DFT (r2SCAN) predicts that the recoil ejection of F from the surface of H-terminated Si(111) (one H per surface Si) after addition of 5.2 HF per nm² (primary knock-on atom F in the topmost position, 1 F–Si bond to the slab, directed along the normal toward vacuum, 1.15 nm² cell, 0 K) has an initial length of the F–Si bond to the surface of 1.58 Å and an initial Bader charge of the F recoil atom of -0.83 e.